First-principles data

In5N4P in R3m, (11-20) surface, 7.2 Å film by DFT-LDA → E_vac − E_VBM 5.3 eV
Sr4PbS5 in I4/mmm, (100) surface, 6.3 Å film by r2SCAN meta-GGA → E_vac − E_VBM 3.8 eV
In2Al3P2As3 in C2, (100) surface, 18.2 Å film by GGA-PBEsol → E_vac − E_VBM 4.8 eV
Na2CrF4 in P21/c, (010) facet, 9.4 Å thick film by vdW-DF-C09 → E_vac − E_VBM 2.8 eV